Si_2O≡Si dangling bond near the Si(001)/SiO₂ interface, 1.3 Å into the Si from interface 1 by HSE06 (remark: one site in one model; shallow levels aren't counted) → thermodynamically stable charge state with the Fermi level at the Si valence band maximum 1 e, most stable charge state for a Fermi level at the Si conduction-band edge 0.00 e
silicon monovacancy near the interface of Si₃N₄ with the (001) face of silicon, 3.8 Å into the Si from interface 1 by HISS (remark: one site in one model; shallow levels aren't counted; the defect moves or rebonds away from this site; includes a wider rearrangement of the stack; the carrier is trapped on other atoms nearby) → thermodynamically stable charge state with the Fermi level at the Si valence band maximum 2 e, most stable charge state for a Fermi level at the Si conduction-band edge -2 e